crystal	symmetry	case	functional	remark	result
Ba2MoO4	I4/mmm	-	r2SCAN	-	calculated density 6.57 g/cm³; ΔE vs. competing phases -9 meV per atom; cohesive energy 5.71 eV atom⁻¹; density of states at the Fermi level 0.19 per eV per atom
Li3AgS2	Ibam	-	r2SCAN+rVV10	-	shear modulus 23 GPa; Young's modulus 59 GPa
AsPr<sub>4</sub>Se<sub>3</sub>	#139	-	r2SCAN+rVV10	-	ΔH<sub>f</sub> -2.08 eV atom⁻¹
MgNiGe2O6	R3	temperature: 300, grain: 50	Boltzmann equation in r2SCAN+U	without scattering by spins	κ<sub>l</sub>,avg (300 K, phonon BTE, r2SCAN+U) 16.50 W/(m K); smallest principal value of the lattice thermal conductivity tensor at 300 K from the Boltzmann transport equation with r²SCAN+U 14.99 W/(m K); lattice thermal conductivity anisotropy κ<sub>max</sub>/κ<sub>min</sub> at 300 K (r2SCAN+U, BTE) 1.15; r2SCAN+U direction-averaged lattice thermal conductivity κ<sub>L</sub> for 50 nm grains at 300 K 6.9 W/(m K)
Ag<sub>2</sub>F<sub>7</sub>Mg<sub>2</sub>	#227	-	r2SCAN	-	bulk modulus B<sub>0</sub> 97 GPa
chalcopyrite CdP<sub>2</sub>Sn	#122	-	r2SCAN, quasi-harmonic to first order	-	thermal expansion coefficient along the c axis at 300 K calculated with r2SCAN 4.2 ppm/°C
Ga<sub>2</sub>O<sub>7</sub>Si<sub>2</sub>	#2	temperature: 300	r2SCAN	-	phonon thermal conductivity κ<sub>ph</sub> in the direction where it is highest, from the Boltzmann equation with r2SCAN at 300 K 16.53 W/(m K); isotope-pure κ<sub>ph</sub> at T = 300 K, averaged over directions (BTE, r2SCAN) 14.22 W/(m K); Γ<sub>4ph</sub>/Γ<sub>total</sub> of heat-carrying phonons at 300 K (r2SCAN, BTE) 7.6 %; phonon mean free path at which the normalized cumulative κ<sub>L</sub> reaches 0.5 (BTE with r2SCAN, T = 300 K) 92.8 nm; aa component of the lattice thermal conductivity tensor at 300 K (BTE with r2SCAN force constants) 15.83 W/(m K); component of the lattice thermal conductivity tensor along b at 300 K (DFT-r2SCAN, BTE) 12.19 W/(m K)
CuGa<sub>5</sub>Te<sub>8</sub>	#111	temperature: 600, bands: hse06, carriers: holes, doping: 19	strained cells' levels (r2SCAN, without spin-orbit coupling)	-	deformation potential constant for holes 1.9 eV